formula  case  method  remark  electron potential energy in vacuum outside the positive polar surface minus that outside the negative one [eV]
a free-standing (111) film of 5 cation layers cut from polar orthorhombic (Pca21) Hf0.5Zr0.5O2  polar axis c, Hf and Zr in alternate planes, with 1 × (O replaced by 2 Cl) on each face per 45 Å² cell  PBEsol on r2SCAN+rVV10 geometries  not checked against measurements; it may have no barrier to the lower form; only metastable  -2.01
slab model of the orthorhombic Pca21 HfO2 (111) surface (free-standing, 5 cation layers)  bulk P along [001], H2O surface density of 2 per 45 Å² on each of the two faces  PBEsol on r2SCAN+rVV10 geometries  not checked against measurements; sensitive to the arrangement of H  -1.47
slab model of the orthorhombic Pca21 ZrO2 (001) surface (free-standing, 6 cation layers)  polarization along c, 1 Cl⁻ adsorbed on the positive surface and 1 H⁺ on the negative surface per 27 Å² cell  r2SCAN on r2SCAN+rVV10 geometries  not checked against measurements; sensitive to the arrangement of H  0.31